Rh4InSe8 (F-43m), I substituting for Se (3-fold site), 12.5% I
functional: HSE03
electronic density of states near the Fermi level (within about 0.4 eV): 0.070 states/eV per atom